| formula | space group | system | theory | formation energy [eV] |
|---|---|---|---|---|
| Ru$_4$VNb$_3$ | P4/mmm | neutral missing niobium atom (Va$_{\mathrm{Nb}}$) (12-fold site), 32-atom host supercell, chemical potentials taken from the elemental phases | r²SCAN+rVV10 | 2.08 |